We ran DFT (r2SCAN) on the (111) fcc Cu / (11-20) P-3m1 Pt₂Al₃ heterojunction (from bottom to top, interface supercell of 20:3 surface cells, strain no more than 1.1%, close-packed rows 14° off those of the crystal before) (remark: an idealized interface) and found that its σ_Bader(Cu, bottom) is -2.2 e/nm² and its net Bader charge per area of the upper Pt₂Al₃ is 2.2 e/nm². We ran DFT (r2SCAN) on the fcc Cu(001) / Si-terminated C11b MoSi2(001) junction (from bottom to top, interface supercell of 8:5 surface cells, strain no more than 0.1%, close-packed rows 18° off those of the crystal before) (remark: an idealized interface) and found that its σ_Bader(Cu, bottom) is -1.3 e/nm² and its net Bader charge per area of the upper MoSi₂ is 1.3 e/nm². We ran DFT (r2SCAN) on fcc-Cu(111)/rs-TiN(111)/fcc-Cu(111) with an N-terminated, 3-atomic-layer TiN film (layers given from bottom to top, coincidence supercell of 13:9:13 surface cells, strain ≤ 1%, close-packed directions rotated by 14° then 14° from one crystal to the next, both leads in the same orientation) (remark: an idealized interface) and found that its σ_Bader(Cu, bottom) is 5.8 e/nm², its electrons lost per unit area by the TiN (Bader analysis, negative if gained) is -11.5 e/nm² and its net Bader charge per unit area of the upper Cu is 5.8 e/nm². We ran DFT (r2SCAN) on the fcc Cu(111) / B20 PtAl(001) junction (listed from the bottom up, matched at 17:4 surface cells, strained by up to 1.9%, each crystal's close-packed rows turned from the last one's by 6°) (remark: an idealized interface) and found that its σ_Bader(Cu, bottom) is -0.9 e/nm² and its net Bader charge per area of the upper PtAl is 0.9 e/nm².